ordered Ga₀.₇₅Al₀.₂₅As (P3m1), (112̄0) facet, 4.0 Å film by PBE0@PBE → calculated minimum vertical band gap 3.286 eV [experimental value: Ga0.75Al0.25As (alloy, F-43m): band gap = 1.81 eV (film, 300 K, direct, reflectivity)]
Co₂FeB (Pnma), (010) facet, 16.3 Å film by MACE-MPA-0 (machine-learned potential) → specific surface energy 2.87 J/m²
alpha-PdTi, Zr_Ti, 1 in 16 by r2SCAN+SOC → near-Fermi-level density of states (DOS, window half-width ≈ 0.4 eV) 1.054 states/eV per atom
triclinic silver dimolybdate, Hg_Ag (5-fold site), 1 in 8 by r2SCAN meta-GGA → energy of substitution 0.76 eV
Cd3ZnSe4 (I-42m) by rMS-RPBEl → mean atomic volume 27.9 Å3/atom
ZrSn3S7Se (P1), neutral S vacancy (site 6 of 7), 24-atom cell by DFT-LDA (remark: doubtful) → net spin magnetisation per cell 0.152 μ_B, largest on-site spin moment 0.025 μ_B
SnPb₄S₄Se (Cm) by r2SCAN meta-GGA → mean atomic volume 26.9 Å3/atom
Bi₂CaLi₂Na₂ (R3̄m), (112̄0) facet, 9.9 Å film by r2SCAN meta-GGA → specific surface energy 0.45 J/m²
UCo2Si2 (Fmmm), neutral H interstitial, 30-atom cell, from the pure elements by PET-OMat-S (machine-learned potential) → E_form 0.26 eV
GaCo₃Sc₂ (P6₃/mmc), (101̄0) facet, 8.6 Å film by HSE06 hybrid DFT (remark: doubtful: it includes the strain energy of another functional's geometry) → specific surface energy 1.71 J/m²
Al₄Ru₅Nb (P4/mmm) by MGGAC → near-Fermi-level density of states (DOS, window half-width ≈ 0.2 eV) 0.567 states/eV per atom
V₂Ta₂C₃ (C2/m), (001) facet, 5.0 Å film by HSE06 hybrid DFT → calculated VBM–CBM gap 0.00 eV
Nb₅SrO₈ (P4/m) by HISS → near-Fermi-level density of states (DOS, window half-width ≈ 0.4 eV) 0.121 states/eV per atom
Se₈TeO₃ (C2) by HSE06 hybrid DFT → calculated VBM–CBM gap 1.20 eV
AuPt₉Nb₂ (P4/mmm), Au_Nb×, 24-atom cell by HSE06 hybrid DFT → near-Fermi-level density of states (DOS, window half-width ≈ 0.4 eV) 0.603 states/eV per atom
NbO (niobium monoxide) (Pm3̄m), S_O, 1 in 12 by WC (remark: doubtful: it includes the strain energy of another functional's geometry) → energy of substitution 4.17 eV
Ag₂PO₄ (Fddd), S_P, 1 in 6 by AM05 → near-Fermi-level density of states (DOS, window half-width ≈ 0.4 eV) 0.339 states/eV per atom
Mn2FeInN (P4/mmm), neutral Fe-on-In antisite, 30-atom cell, from the pure elements by HSE06 hybrid DFT (remark: doubtful: it includes the strain energy of another functional's geometry) → E_form -0.73 eV
Al₇Ag₂Y₃ (C2/m), Pb_Al (6-fold site), 1 in 21 by DFT-LDA (remark: doubtful: it includes the strain energy of another functional's geometry) → energy of substitution 0.95 eV
Cd5SSe4 (I-4m2), (100) surface, 8.5 Å film by HISS → calculated VBM–CBM gap 2.63 eV
AgBa₂Si, slab cut parallel to the (112̄0) plane, about 9 Å thick (on the ordered crystal's own axes), with Cu for the outermost Ag by HSE06 hybrid DFT (remark: doubtful: the cells may be in different spin or electronic states, so their differences needn't come from the stated change) → electron affinity 2.21 eV
Zn₂Ni₄La (I4/mmm) by WC (remark: doubtful: it includes the strain energy of another functional's geometry) → ΔEf -0.26 eV atom⁻¹
Ti8Ru5Ir (P1) by PET-OMat-S (machine-learned potential) → shear sound speed (polycrystalline) 3.159 km/s, elastic Debye temperature θD 427.0 K
ordered InSe₀.₇₅S₀.₂₅ (Pm), Inᵢ×, 32-atom cell, from the pure elements by DFT-LDA (remark: doubtful) → E_form 1.64 eV